crystal; system; theory; remark; result
near-interface regular oxygen atom, a-Al2O3 on a-In3GaZn2O8; 4.2 Å into the amorphous In3GaZn2O8 from interface 2, total charge +1, reaction: O-H → H on another O, sought towards the channel's middle; HSE06 hybrid DFT; "one path at one site in one model; the products have a lower arrangement; not checked against measurements"; "backward barrier 0.48 eV; ΔE_rxn -0.27 eV"
otherwise passivated Si(110):H surface; "reaction SiH2CH3* + H* → SiH2* + CH4(g) (elimination from an adsorbed fragment; the group's CH3 leaves with the other site's H) at two bonded surface atoms (Si-SiH2CH3 and Si-H), A_cell = 1.25 nm²"; HSE06-D3(BJ)//r2SCAN+rVV10 with a ωB97M-V cluster correction; "not checked against measurements; the path's product lies well above the lowest"; reverse barrier height measured from the adsorbed product state 0.54 eV
Si0.5Ge0.5(100)-(2×1), with one Cl on each dimer atom; "etch step (*Ge)(*Si)SiCl2 + HCl(g) → (*Si)SiCl3 + *GeH (HCl breaking the Si-Ge back bond; once the site has reacted with 1 Cl2), 1.22 nm² cell"; rev-vdW-DF2//r2SCAN+rVV10; "r2SCAN+rVV10 missed its lab check on barriers; a lower path may exist; includes the strain of a crowded layer; one random arrangement of the alloy; other bonds change too"; barrier height for the reverse reaction 1.07 eV
SiO2 on strained Si0.75Ge0.25(001), lattice-matched in-plane to Si; Si dangling bond (backed by two Si and one Ge, a model of the Pb1 centre) near the interface, 1.0 Å into the Si0.75Ge0.25 from interface 1, total charge 0, reaction: Si-H + H2O → Si-OH + H2; HISS; "one path at one site in one model; the products have a lower arrangement; not checked against measurements"; "backward barrier 1.68 eV; ΔE_rxn 0.67 eV"
Ge2O≡Si• center near the interface of HfO2/SiO2 with Si0.75Ge0.25(001) coherently strained to Si; 0.4 Å into the Si0.75Ge0.25 from interface 4, the lower (001) face of Si0.75Ge0.25 against SiO2, total charge +1, reaction: Si-H + H on an anion → bare Si + H2; HISS; "one path at one site in one model; the same calculation in HSE06 missed its lab check"; backward barrier 0.69 eV
(0001) surface of β-Si3N4 terminated by NH2 (6.0 nm⁻²) and NH (6.0 nm⁻²); "etch step (*N)SnF3 + HCl(g) → *NH + SnClF3(g) (HCl breaking the last Sn-N back bond; once the site has reacted with 2 HF; Sn in place of the reacting Si atom; the site also has a dative bond to *NH; the site also has a dative bond to *NH2), A_cell = 1.50 nm²"; rev-vdW-DF2//r2SCAN+rVV10; "r2SCAN+rVV10 missed its lab check on barriers; a higher saddle may lie on the way; the saddle covers only a later part of the step; the saddle covers only part of the step"; activation energy of the reverse reaction starting from the adsorbed products 1.35 eV
α-quartz SiO2(0001) with 9.7 geminal OH groups per nm²; etch step (*O)2SiF2 + HCl(g) → (*O)SiClF2 + *OH (HCl breaking the Si-O back bond), 1.44 nm² slab cell; r2SCAN+rVV10; "this method missed its lab check on barriers; a higher saddle may lie on the way; the saddle covers only a later part of the step; the saddle covers only part of the step"; barrier height for the reverse reaction 0.46 eV
near-interface regular oxygen atom, a-Al2O3 on a-InGaZnO4; 2.4 Å into the amorphous InGaZnO4 from interface 1, total charge +1, reaction: O-H → H on another O, sought towards the channel's middle; HSE06 hybrid DFT; "one path at one site in one model; may include a change elsewhere in the stack; the products have a lower arrangement; not checked against measurements"; "backward barrier 0.28 eV; ΔE_rxn -0.07 eV"